With r2SCAN+rVV10, we obtain for a neutral Tc-on-Cl antisite in TcF2Cl2 (space group Cmmm) (30-atom cell) a density of states within about 0.4 eV of the Fermi level of 0.681 states/eV per atom. With r2SCAN meta-GGA, we obtain for iron gallium silicide (Fe₃Ga₂Si₄) (space group Cmcm, #63) a density of states within about 0.4 eV of the Fermi level of 0.304 states/eV per atom. With r2SCAN+SOC, we obtain for the point defect Ge_C in Hf₄SiC₂ (space group P2₁/m, #11) (1 in 8) a density of states within about 0.4 eV of the Fermi level of 0.385 states/eV per atom. With r2SCAN meta-GGA, we obtain for a neutral P vacancy in In4N3P (space group P3m1) (32-atom cell) a density of states within about 0.4 eV of the Fermi level of 0.102 states/eV per atom. With HSE06 hybrid DFT, we obtain for the point defect Au_Pd (site 3 of 3) in intermetallic Pd₅In₆ (space group C2/m, #12) (1 in 15) a density of states within about 0.4 eV of the Fermi level of 0.262 states/eV per atom. Calculations on MnFe5Ni4 (space group P4/mmm) with DFT (PBEsol) yield a density of states within about 0.4 eV of the Fermi level of 1.061 states/eV per atom, a spin polarisation near the Fermi level of 5.74 % and a largest spin moment on one atom of 2.471 μB. With HSE06 hybrid DFT, we obtain for intermetallic Mn₃PtNi₄ (space group C2/m, #12) a density of states within about 0.4 eV of the Fermi level of 0.320 states/eV per atom, a spin polarisation near the Fermi level of -38.29 % and a largest spin moment on one atom of 3.982 μB. With HSE06 hybrid DFT, we obtain for the point defect V_Pt× (next to 4 Pt, 4 Ta and 4 Zn) in intermetallic TaPt₄Zn₃ (space group P4/mmm, #123) (32-atom cell) a density of states within about 0.4 eV of the Fermi level of 0.287 states/eV per atom. With DFT (PBEsol), we obtain for the point defect Cd_Mg in magnesium lanthanum nickel arsenide (MgLaNi₂As₂) (space group C2/m, #12) (1 in 4) a density of states within about 0.4 eV of the Fermi level of 0.493 states/eV per atom. With BEEF-vdW, we obtain for ScZnVO4 (space group Imma) a density of states within about 0.4 eV of the Fermi level of 0.327 states/eV per atom, a spin polarisation near the Fermi level of 99.09 % and a largest spin moment on one atom of 1.775 μB. Calculations on the point defect Bi_Rh× in intermetallic RhAu₂Bi₄ (space group C2/m, #12) (28-atom cell) with BEEF-vdW yield a density of states within about 0.4 eV of the Fermi level of 0.486 states/eV per atom. Calculations on Pd substituting for Ni in NiCuSn6 (space group R-3) (1 in 4) with HSE12 yield a density of states within about 0.4 eV of the Fermi level of 0.346 states/eV per atom.